First-principles data

one Zn interstitial in carbon-doped oxide (SiCOH) with a methyl-to-Si ratio of 1/3 (q = +1, average of the lowest-energy sites of the cells) was studied in r2SCAN (remark: this method missed its lab check; the glass is a bond-switching model), where its distance from Zn to its nearest atom equals 2.13 Å.